Simulation summary

Within r²SCAN+rVV10, SnCa2GeSe4 in P2/m (remark: has imaginary modes; without LO-TO splitting) is found to have a highest Γ-point phonon frequency of 224 cm-1.

Within r2SCAN, ScTaO4 (scandium tantalate) in P2_1/c (remark: without LO-TO splitting) is found to have a highest Γ-point phonon frequency of 865 cm-1.

Fe2(SeO4)3 in R-3 was studied in r²SCAN+U (remark: without LO-TO splitting), where its highest Γ-point phonon frequency equals 976 cm-1.

Ho2CuGe4O12 in P-1 was studied in r2SCAN (remark: without LO-TO splitting), where its highest Γ-point phonon frequency equals 888 cm-1.